Simulation summary

| compound | symmetry | case | functional | remark | minimum Au–Al interatomic distance in charge state -1 [Å] |
|---|---|---|---|---|---|
| alpha-AlF₃ | R3̄c | Auᵢ center | r2SCAN | the guest may have taken a host atom's site | 2.35 |